{"formula": "RbCa2Cl5", "sg": "Immm, #71", "xc": "DD-RSH-CAM", "calculated widest gap near the Fermi level [eV]": 8.153, "calculated gap between filled and empty levels [eV]": 8.153}
{"formula": "ZnCd2HgTe4", "sg": "P-42m, #111", "xc": "Stillinger-Weber (force field)", "shear modulus (Hill average) [GPa]": 18.86, "Young's modulus (Hill average) [GPa]": 49.67, "highest zone-centre vibration of the computed cell [cm⁻¹]": 249.0, "energy of mixing from ZnHg3Te4 and ZnCd3Te4 in the P-43m structure [meV/atom]": -0.067, "Poisson's ratio (Hill average)": 0.317, "longitudinal speed of sound in a polycrystal [km/s]": 3.315}
{"formula": "Hf3ZrC2Sn2 (11-20) surface", "sg": "P3m1, #156", "case": "6.6 Å film", "xc": "HSE06", "remark": "doubtful: it includes the strain energy of another functional's geometry", "surface energy [J/m2]": 2.20}
{"formula": "Ti6CoGa2", "sg": "P-62m, #189", "xc": "PET-OMat-S (machine-learned potential)", "bulk modulus [GPa]": 119}
{"formula": "ScCoAl5", "sg": "P4/mmm, #123", "xc": "rev-vdW-DF2", "density of states within about 0.4 eV of the Fermi level [states/eV per atom]": 0.336}
{"formula": "α-SnO", "experimental value": "band gap 0.7 eV (indirect, approximate)", "xc": "r²SCAN", "remark": "doubtful: the gap is so narrow that the bands may be crossed or inverted", "calculated band gap [eV]": 0.05}
{"formula": "Au5Ag2Cu", "sg": "C2/m, #12", "xc": "r²SCAN", "lattice constant a [Å]": 5.721, "lattice constant b [Å]": 5.721, "lattice constant c [Å]": 8.668}
{"formula": "Sr3PdP4", "sg": "Immm, #71", "case": "Na_Sr (8-fold site), 1 in 12", "xc": "r²SCAN", "lattice constant a [Å]": 4.699, "lattice constant b [Å]": 5.496, "lattice constant c [Å]": 15.14, "mean distance from the doped site to its 8 nearest neighbours [Å]": 3.163, "change in volume per atom [%]": -0.606}
{"formula": "Ga4SiGeO2", "sg": "C2", "xc": "GAM", "density of states within about 0.4 eV of the Fermi level [states/eV per atom]": 0.110}
{"formula": "Ni2CuIn2", "sg": "P-3m1", "case": "(10-10) surface, 7.1 Å film", "xc": "LDA", "calculated band gap [eV]": 0.00}
{"formula": "Cd4SiGeSe8", "sg": "Amm2, #38", "xc": "HSEsol", "median energy of the optical transitions [eV]": 5.824}
{"formula": "CsScS2", "sg": "R3m", "case": "(11-20) surface, 5.7 Å film", "xc": "r²SCAN", "ionization energy [eV]": 4.03}